Computed values

Be in P6₃/mmc, hexagonal, +1.6% biaxial (0001) strain at constant perpendicular cell length
functional: GGA-PBEsol
electronic DOS in a window of about ±0.2 eV centered on the Fermi energy: 0.064 states/eV per atom
half-trace of the in-plane stress tensor (compression negative): 5.239 GPa

Al₂Nb₃ZrC₂ in P3m1, trigonal, at p = 6 GPa
functional: SCAN
electronic DOS in a window of about ±0.2 eV centered on the Fermi energy: 0.355 states/eV per atom

A7 Sb
functional: SCAN
remark: doubtful
electronic DOS in a window of about ±0.2 eV centered on the Fermi energy: 0.071 states/eV per atom

TiWSi₂ in P6̄m2, hexagonal
functional: GGA-PBE
electronic DOS in a window of about ±0.2 eV centered on the Fermi energy: 0.436 states/eV per atom
Fermi-surface average of vF: 4.436 10⁵ m/s

AuLaGe in P6₃mc, hexagonal
functional: GGA-PBE
remark: doubtful
electronic DOS in a window of about ±0.2 eV centered on the Fermi energy: 0.178 states/eV per atom

SnInAg₂ in P4/mmm, tetragonal
functional: GGA-PBEsol
electronic DOS in a window of about ±0.2 eV centered on the Fermi energy: 0.325 states/eV per atom
Fermi-surface average of vF: 11.57 10⁵ m/s

VInAg₂O₅ in P4mm, tetragonal
functional: r²SCAN
remark: doubtful
electronic DOS in a window of about ±0.2 eV centered on the Fermi energy: 0.208 states/eV per atom

NbTe₂, 2D form
functional: GGA-PBE
electronic DOS in a window of about ±0.2 eV centered on the Fermi energy: 0.755 states/eV per atom
mean 2D Young's modulus: 54.60 N/m

NbMoN₂ in P6̄m2, hexagonal, +3.38% [0001]/[112̄0] shear strain
functional: GGA-PBEsol
electronic DOS in a window of about ±0.2 eV centered on the Fermi energy: 0.432 states/eV per atom
Fermi-surface average of vF: 4.036 10⁵ m/s
ΔE vs. the undeformed cell: 3.839 meV per atom
τ_shear: 3.836 GPa

SnTi₂O in Cmmm, orthorhombic
functional: RPBE
electronic DOS in a window of about ±0.2 eV centered on the Fermi energy: 0.384 states/eV per atom
Fermi-surface average of vF: 3.814 10⁵ m/s

Ni₃PtGe₄ in R3, rhombohedral, same cell size and shape as PtNi₃Si₄
functional: GGA-PBEsol
electronic DOS in a window of about ±0.2 eV centered on the Fermi energy: 0.346 states/eV per atom

Ta₆CN₂ in P312, trigonal, uniaxial strain ε = -1.2% along [0001]
functional: LAK
electronic DOS in a window of about ±0.2 eV centered on the Fermi energy: 0.264 states/eV per atom

NbWSe2Te2 in P3m1, +3% biaxial strain in the (0001) plane
functional: r2SCAN+rVV10
electronic DOS in a window of about ±0.2 eV centered on the Fermi energy: 0.543 states/eV per atom

TiSi₂ in Fm3̄m, cubic
functional: PW91
electronic DOS in a window of about ±0.2 eV centered on the Fermi energy: 1.093 states/eV per atom
Fermi-surface average of vF: 3.541 10⁵ m/s

WSe₃ in Pm3̄m, cubic
functional: TPSS
electronic DOS in a window of about ±0.2 eV centered on the Fermi energy: 0.725 states/eV per atom

NbSSe in P6₃mc, hexagonal
functional: LDA+SOC
electronic DOS in a window of about ±0.2 eV centered on the Fermi energy: 0.906 states/eV per atom

Co₂WMoTa₄ in P4/mmm, tetragonal, (110) plane strained biaxially by +1.5%
functional: GGA-PBE
electronic DOS in a window of about ±0.2 eV centered on the Fermi energy: 0.613 states/eV per atom
spin polarisation in the vicinity of the Fermi level: 51.81 %
maximum atom-resolved spin moment: 1.111 Bohr magnetons
ΔE vs. the undeformed cell: 7.815 meV per atom
half-trace of the in-plane stress tensor (compression negative): 5.305 GPa

SnPb in I4̄m2, tetragonal
functional: r²SCAN
electronic DOS in a window of about ±0.2 eV centered on the Fermi energy: 0.512 states/eV per atom
Fermi-surface average of vF: 12.76 10⁵ m/s

SnCuO₂ in P4mm, tetragonal, [100] axis strained by +3%, remaining dimensions unchanged
functional: LDA
electronic DOS in a window of about ±0.2 eV centered on the Fermi energy: 0.431 states/eV per atom
Fermi-surface average of vF: 3.349 10⁵ m/s
uniaxial stress σ (positive in tension): 5.166 GPa

WTaSe₄ in P6̄m2, hexagonal, same cell size and shape as TaWS₄
functional: rVV10
electronic DOS in a window of about ±0.2 eV centered on the Fermi energy: 0.470 states/eV per atom

WVS4, sheet, -3% biaxial strain in its plane
functional: GGA-PBEsol
electronic DOS in a window of about ±0.2 eV centered on the Fermi energy: 0.614 states/eV per atom
ΔE vs. the undeformed cell: 27.76 meV per atom
average in-plane stress (tensile positive): -4.998 N/m

IrAsF in P3m1, trigonal, at p = 2 GPa
functional: vdW-DF-cx
electronic DOS in a window of about ±0.2 eV centered on the Fermi energy: 0.897 states/eV per atom
Fermi-surface average of vF: 2.378 10⁵ m/s

β′-AgMg
functional: LDA
electronic DOS in a window of about ±0.2 eV centered on the Fermi energy: 0.274 states/eV per atom
Fermi-surface average of vF: 13.17 10⁵ m/s

TaNbRu6 in P4/mmm, -0.75% uniaxial strain along [100]
functional: LDA
electronic DOS in a window of about ±0.2 eV centered on the Fermi energy: 1.161 states/eV per atom

InGaPSb in R3m, +3% uniaxial strain along [11-20]
functional: WC
electronic DOS in a window of about ±0.2 eV centered on the Fermi energy: 0.141 states/eV per atom

LiSb2 in Cmcm, +0.75% biaxial strain in the (100) plane
functional: r2SCAN+D3(BJ)
electronic DOS in a window of about ±0.2 eV centered on the Fermi energy: 0.314 states/eV per atom

Hg2PbP2 in P-4m2, at 3 GPa
functional: PBE+D3(BJ)
electronic DOS in a window of about ±0.2 eV centered on the Fermi energy: 0.455 states/eV per atom

TaHf5 in P-62m, on the lattice of ScHf5
functional: rSCAN
electronic DOS in a window of about ±0.2 eV centered on the Fermi energy: 1.023 states/eV per atom

Sn₄Cu₃Pt in P2/m, monoclinic
functional: r2SCAN+SOC
electronic DOS in a window of about ±0.2 eV centered on the Fermi energy: 0.339 states/eV per atom

Al₂CrMn in Fm3̄m, cubic
functional: r2SCAN+rVV10
electronic DOS in a window of about ±0.2 eV centered on the Fermi energy: 0.385 states/eV per atom
Fermi-surface average of vF: 4.504 10⁵ m/s
spin polarisation in the vicinity of the Fermi level: -66.64 %
maximum atom-resolved spin moment: 2.457 Bohr magnetons

VMoS₄ in P6̄m2, hexagonal
functional: r²SCAN
electronic DOS in a window of about ±0.2 eV centered on the Fermi energy: 0.137 states/eV per atom
spin polarisation in the vicinity of the Fermi level: -53.14 %
maximum atom-resolved spin moment: 0.917 Bohr magnetons

VPtSi in F-43m
functional: GGA-PBE
electronic DOS in a window of about ±0.2 eV centered on the Fermi energy: 0.797 states/eV per atom
spin polarisation in the vicinity of the Fermi level: 98.79 %
maximum atom-resolved spin moment: 1.039 Bohr magnetons